{"compound": "reaction Ru(C2H5)Cp(CO)2* + O* → Ru(cyclo[CCHCHCHCH])(C2H5)(CO)2* + OH* on Ru(0001) precovered with 7.5 O per nm²", "system": "simulation cell of 1.59 nm² in the surface plane", "method": "RPBE//rev-vdW-DF2", "remark": "the clean surface's cell may differ in width", "TS energy shift, covered minus clean surface, gas-referenced [eV]": 1.02}
{"compound": "dissociation of adsorbed MoF into adsorbed Mo and F on Mo(110) with 8.9 preadsorbed C atoms per nm²", "system": "simulation cell of 1.12 nm² in the surface plane", "method": "RPBE//rev-vdW-DF2", "remark": "the layer has a lower arrangement that the search missed; the barrier may be too high, as the path starts above the reactants' lowest state; the surface itself rearranges; the layer rearranges into a higher form than its reference, and a lower one may exist; may include a further rebuilding of the surface; the barrier may be too low, as DFT didn't follow the whole path", "TS energy shift, covered minus clean surface, gas-referenced [eV]": -0.92}